| formula | space group | system | theory | substitution energy [eV] |
|---|---|---|---|---|
| Rh4SiP | No. 166 | carbon atom occupying a phosphorus lattice site (C(P)), substituted fraction x = 1/4 | PBEsol | 4.28 |